First-principles data

W2O7 (R3) was studied in r2SCAN meta-GGA (remark: the magnetic order is undecided), where its maximum local magnetic moment equals 0.57 μ_B, its net magnetization equals 0.09 T and its energy of the lowest non-ferromagnetic order relative to the ferromagnetic state equals 0.0 meV per magnetic atom.

Within r2SCAN meta-GGA, the neutral point defect V_Nb in ZrNb4Si2Sb (I4/mcm) is found to have a vacancy-induced Δμ_tot of 0.00 μ_B.

Within r2SCAN meta-GGA, the (113) surface of Ca3(AsO4)2 (C2/c) is found to have a surface energy of 0.78 J/m².

UFe4P12 (Im-3) was studied in r2SCAN meta-GGA, where its modulus of rigidity equals 132 GPa and its modulus of elasticity equals 314 GPa.

Within r²SCAN+rVV10, Ca2ZnTiO5 (Pnma) is found to have a total magnetic moment per atom of 0.00 μB per atom.

the Ni(110) surface was studied in r2SCAN meta-GGA, where its electron work function equals 4.49 eV. When it is measured, the work function is 5.04 eV (fcc, single crystal, (110) face, photoemission).

Sr2P7I (P213) was studied in HSE06 hybrid DFT, where its computed VBM–CBM gap equals 2.82 eV.

Within r²SCAN+rVV10, CsInS2 (I4/mcm) is found to have a density of 4.37 g/cm^3, a signed distance to the hull of all other phases (positive above) of 59 meV/atom and a cohesive energy of the solid of 3.55 eV per atom.

Within r2SCAN meta-GGA, Cu2IrO5 (C2/c) is found to have a bulk modulus B0 of 157 GPa.

Within r²SCAN+U, KNiO2 (I-42d) is found to have a bulk modulus B0 of 65 GPa.

BaHgZn3Te5 (P2_13) was studied in r²SCAN+rVV10, where its average volume per atom equals 31.1 Å3/atom.

Within r2SCAN meta-GGA, the normal spinel Mg2SnO4(100) surface is found to have a surface energy of 1.64 J/m².

Zn10Ti19O48 (C2) was studied in HSE06 hybrid DFT, where its average volume per atom equals 11.1 Å3/atom.

Within r²SCAN+D4, Sb2Te2S (R-3m) is found to have an exfoliation energy (E_exf) of 16.0 meV/Å^2 and an exfoliation energy without dispersion correction of 5.3 meV/Å^2.

Within r2SCAN meta-GGA, Sr2Gd5As5O2 (I4/mmm) is found to have a computed VBM–CBM gap of 0.00 eV.

Within r2SCAN meta-GGA, the π-DyBO3(010) surface (remark: 4f levels left out) is found to have an ionization potential of 6.40 eV.

Within HSE06 hybrid DFT, Ba7V4O17 (R-3m) is found to have a computed VBM–CBM gap of 4.70 eV.

ordered Rb0.5Na1.5Lu2HfO6 (C2/m) was studied in HSE06 hybrid DFT, where its computed VBM–CBM gap equals 5.82 eV.

The point defect H_i in chalcopyrite AgInSe2 was studied in a hydrogen-like model (on r²SCAN's band mass) (remark: a hydrogen-like estimate), where its donor ionization energy equals 0.01 eV and its energy separation between the deepest defect level and the nearest band edge equals 0.01 eV.

Within r2SCAN meta-GGA, the cubic SrVO3(211) surface is found to have a surface energy of 1.02 J/m².

Within r²SCAN+rVV10, ordered Mg0.25Zn0.75As (P2_1) is found to have a ΔHf of -0.28 eV per atom.

Within r²SCAN+U+rVV10, MoSiO2(PO4) (C2/c) is found to have a modulus of rigidity of 45 GPa and a modulus of elasticity of 114 GPa.

BiAlTeO6 (P312) was studied in r²SCAN (on a learned potential's structures, which DFT didn't relax again where its forces were small, with any size correction from that potential's own relaxations), where its Em(V_O) along the lowest-barrier path equals 1.83 eV.

Within r²SCAN+rVV10, LaBiTiO6 (P312) is found to have a ΔHf of -2.58 eV per atom.